m-ZrO2, Cl_O-F_O, charge -1, spin 1/2, on the O site with 3 Zr at a mean 2.09 Å and the O site with 3 Zr at a mean 2.09 Å, about C1 symmetry, nucleus: Zr with 5 O at 2.11 to 2.27 Å, 1 F at 2.35 Å and 1 Cl at 2.41 Å, 4.52 Å from the atom with the most spin by PBEsol on HSE06 geometries (remark: hardly checked against measurements for such a metal; this charge is never the stable one; much of the isotropic part may be the PAW potential's error; the isotropic part is numerically unsure by about 3 MHz; the orbital term is left out, and may be large; the isotropic part lacks core polarization) => isotropic ⁹¹Zr hyperfine coupling a -7.71 MHz
HfZrO4 (Pc, monoclinic), N_O-Sc_Hf, polar orthorhombic phase, Hf and Zr in alternate (001) planes, charge +1, spin 1/2, on the O site with 2 Hf and 1 Zr at a mean 2.11 Å, about C1 symmetry, nucleus: Zr with 6 O at 2.04 to 2.24 Å and 1 N at 2.21 Å, 2.21 Å from the atom with the most spin by PBEsol on HSE06 geometries (remark: the isotropic part is numerically unsure by about 3 MHz; the isotropic part lacks core polarization) => isotropic ⁹¹Zr hyperfine coupling a 6.49 MHz